{"formula": "NiZnAl4", "sg": "I41/amd", "xc": "HSE06 hybrid DFT", "remark": "doubtful: it includes the strain energy of another functional's geometry", "formation enthalpy [eV/atom]": -0.25}
{"formula": "RbNa₂Sc₃S₆", "sg": "Cm", "xc": "DFT (PBEsol)", "formation enthalpy [eV/atom]": -1.75}
{"formula": "Ca₂SnS₃", "sg": "P3̄m1", "xc": "DFT (PBEsol)", "compression modulus [GPa]": 61}
{"formula": "NaFeO₆Cl", "sg": "P312", "xc": "r2SCAN meta-GGA", "volume per atom [Å3/atom]": 10.8}
{"formula": "TiNbAl₄", "sg": "Amm2", "xc": "r2SCAN meta-GGA", "average DOS within approximately ±0.2 eV of the Fermi level [states/eV per atom]": 0.386, "intraband plasma frequency ωp (isotropic average) [eV]": 4.179, "orientationally averaged ρλ figure of merit [10⁻¹⁶ Ω m²]": 16.06}
{"formula": "BaZn₂P₂", "sg": "I4/mmm", "xc": "optB88-vdW", "average DOS within approximately ±0.2 eV of the Fermi level [states/eV per atom]": 0.033}
{"formula": "KSc₂BiO₆", "sg": "R3", "case": "under 8 GPa pressure", "xc": "vdW-DF-cx", "volume per atom [Å3/atom]": 12.8}
{"formula": "PtCu2", "sg": "Fm-3m", "xc": "DFT-LDA", "lowest zone-center optical phonon frequency (negative if imaginary) [cm⁻¹]": 182.1}
{"formula": "K₂Au₂ICl₃", "sg": "Cm", "xc": "r2SCAN meta-GGA", "average high-frequency dielectric constant": 2.746, "isotropically averaged refractive index n(λ → ∞)": 1.657}
{"formula": "Ta₂Zr₂GeSi", "sg": "P4mm", "xc": "vdW-DF3-opt1", "average DOS within approximately ±0.2 eV of the Fermi level [states/eV per atom]": 0.679}
{"formula": "Ag₂HgSiSe₄", "sg": "Pmn2₁", "xc": "MACE-MPA-0 (machine-learned potential)", "remark": "without LO-TO splitting", "highest Γ-point phonon frequency [cm⁻¹]": 372}
{"formula": "ZrTaSe₂Te₂", "sg": "P3m1", "xc": "rVV10", "elastic modulus C33 [GPa]": 47.23, "elastic modulus C44 [GPa]": 14.05, "Poisson's ratio (Voigt–Reuss–Hill average)": 0.244}
{"formula": "fluorite-type CoSi2", "sg": "Fm-3m", "case": "+6.75% shear strain between [110] and [001]", "xc": "r2SCAN meta-GGA", "average DOS within approximately ±0.2 eV of the Fermi level [states/eV per atom]": 0.335, "⟨vF⟩ [10⁵ m/s]": 7.459, "energy difference ΔE with respect to the unstrained lattice [meV/atom]": 18.11, "shear stress [GPa]": 6.738}
{"formula": "galena (PbS)", "sg": "Fm-3m", "xc": "LAK", "calculated direct band gap [eV]": 1.256, "measured": "smallest direct gap 0.41 eV (rocksalt, 300 K)"}
{"formula": "ScInAuAl", "sg": "Pmmm", "xc": "DFT-LDA", "remark": "doubtful", "⟨vF⟩ [10⁵ m/s]": 6.592}
{"formula": "TaNb₂Sb₃", "sg": "I4₁md", "xc": "MACE-MPA-0 (machine-learned potential)", "volume per atom [Å3/atom]": 21.5}